DFT results

With HSE06+D3, we obtain for C2H8ClN (C2/m) an electron effective mass m* of 0.98 mₑ. With AK13, we obtain for triclinic C<sub>6</sub>H<sub>6</sub>AlIO<sub>2</sub> (P-1, no. 2) (at 0.5 GPa) (remark: doubtful) an electron effective mass m* of 5.73 mₑ. With LDA, we obtain for rhombohedral B<sub>2</sub>KO<sub>6</sub>Sb (R-3, no. 148) an electron effective mass m* of 0.83 mₑ. Calculations on orthorhombic AlGaSb<sub>5</sub>Sc<sub>3</sub> (Imm2, no. 44) with r2SCAN yield an electron effective mass m* of 0.30 mₑ. Calculations on rhombohedral Al<sub>7</sub>As<sub>3</sub>P<sub>2</sub>Sb<sub>2</sub> (R3m, no. 160) with PBEsol (remark: doubtful: the gap is so narrow that the bands may be inverted) yield an electron effective mass m* of 0.33 mₑ. With PBEsol+D3(BJ), we obtain for monoclinic C<sub>14</sub>H<sub>18</sub>Cu<sub>2</sub>Cl<sub>4</sub>N<sub>2</sub> (C2/m, no. 12) (remark: doubtful: the gap is so narrow that the bands may be inverted) an electron effective mass m* of 2.54 mₑ. With r2SCAN, we obtain for monoclinic Al<sub>2</sub>O<sub>7</sub>Ti<sub>2</sub> (C2/m, no. 12) an electron effective mass m* of 1.71 mₑ. With r2SCAN, we obtain for orthorhombic Cs<sub>2</sub>SiZn (Cmcm, no. 63) (-2% biaxial strain in the (001) plane) (remark: doubtful) an electron effective mass m* of 0.61 mₑ. Calculations on orthorhombic C<sub>6</sub>H<sub>5</sub>I<sub>2</sub>N (P2<sub>1</sub>2<sub>1</sub>2<sub>1</sub>, no. 19) (+1% biaxial strain in the (010) plane) with r²SCAN+D3(BJ) yield an electron effective mass m* of 1.89 mₑ. Calculations on tetragonal BaBi<sub>2</sub>Ca<sub>2</sub>OSr (I4mm, no. 107) with HSE06 yield an electron effective mass m* of 0.20 mₑ. With rVV10, we obtain for monoclinic C<sub>6</sub>H<sub>10</sub>O<sub>6</sub> (C2, no. 5) (at 6 GPa) (remark: doubtful) an electron effective mass m* of 5.29 mₑ. With r2SCAN, we obtain for monoclinic Ba<sub>2</sub>Mg<sub>2</sub>Sb<sub>3</sub> (C2/m, no. 12) (-0.5% uniaxial strain along [001]) an electron effective mass m* of 0.46 mₑ. Calculations on a 2D slab of Cl<sub>2</sub>NbSe<sub>2</sub> (+2% uniaxial strain in its plane, at right angles to a shortest lattice vector) with HSE12 yield an electron effective mass m* of 1.50 mₑ. With HSE06, we obtain for AlPS2Se2 (P1) an electron effective mass m* of 0.77 mₑ. Calculations on davemaoite (monocalcium silicate) (Pm-3m, no. 221) (-4.5% uniaxial strain along [001], other dimensions held) with LDA (VWN) yield an electron effective mass m* of 0.46 mₑ. With r2SCAN, we obtain for LiTaS3 (Pnma) (+3% biaxial strain in the (010) plane, other dimensions held) an electron effective mass m* of 0.92 mₑ. Calculations on monoclinic C<sub>6</sub>H<sub>2</sub>Cl<sub>2</sub>O<sub>4</sub> (P2<sub>1</sub>/c, no. 14) (+2% biaxial strain in the (001) plane) with r2SCAN yield an electron effective mass m* of 4.32 mₑ. Calculations on Rh4Sb4SeS3 (R3) (-1.5% biaxial strain in the (0001) plane) with HSE06 yield an electron effective mass m* of 1.93 mₑ. Calculations on cubic Ag<sub>3</sub>FO<sub>4</sub>S (P-43m, no. 215) with TPSS yield an electron effective mass m* of 0.44 mₑ. With PBEsol, we obtain for rhombohedral KSbTe<sub>2</sub> (R3m, no. 160) an electron effective mass m* of 0.14 mₑ. With TASK, we obtain for PbZn2O3 (Immm) (at 5 GPa) an electron effective mass m* of 0.83 mₑ. Calculations on monoclinic Cl<sub>2</sub>O<sub>2</sub>Pb<sub>2</sub>Zn (C2/m, no. 12) with TASK yield an electron effective mass m* of 0.50 mₑ. With r²SCAN+rVV10, we obtain for Zr2Hf2PtSe10 (P3m1) an electron effective mass m* of 0.51 mₑ. Calculations on trigonal HfO<sub>4</sub>Sn (P-3m1, no. 164) with r²SCAN+D3(BJ) yield an electron effective mass m* of 0.46 mₑ. With LDA, we obtain for rhombohedral AlInO<sub>3</sub> (R3c, no. 161) an electron effective mass m* of 0.29 mₑ. Calculations on cubic ordered Mg<sub>0.25</sub>Zn<sub>0.75</sub>S (P-43m, no. 215) with r2SCAN yield an electron effective mass m* of 0.21 mₑ. With MS0, we obtain for orthorhombic BrF<sub>3</sub>PdTl<sub>2</sub> (Amm2, no. 38) (+4.5% shear strain between [001] and [100]) an electron effective mass m* of 0.88 mₑ. Calculations on orthorhombic CI<sub>2</sub>Se<sub>4</sub> (Pna2<sub>1</sub>, no. 33) with vdW-DF3-opt1 yield an electron effective mass m* of 0.45 mₑ. With r2SCAN, we obtain for orthorhombic Ba<sub>2</sub>O<sub>9</sub>SrTi<sub>3</sub> (Amm2, no. 38) (-4.5% biaxial strain in the (010) plane) an electron effective mass m* of 0.77 mₑ. Calculations on hexagonal scandium orthoaluminate (P6<sub>3</sub>/mmc, no. 194) with PBEsol yield an electron effective mass m* of 0.74 mₑ. With AM05, we obtain for triclinic ordered NaAl<sub>0.5</sub>Ga<sub>0.5</sub>S<sub>0.5</sub>Se<sub>1.5</sub> (P1, no. 1) (on the lattice of Cu2AlGaSSe3) an electron effective mass m* of 0.25 mₑ. With r²SCAN+D3(BJ), we obtain for 1T-platinum disulphide (+2.25% shear strain between [11-20] and [0001]) (remark: doubtful) an electron effective mass m* of 0.30 mₑ.